Q: What does SG4 give for WPt5 in R32, rhombohedral (remark: doubtful: it includes the strain energy of another functional's geometry)?
A: The energy of formation is -0.18 eV per atom.

Task: estimate the rev-vdW-DF2 result for InGaSe2 in C2/m, monoclinic.
Answer: energy of formation -0.50 eV per atom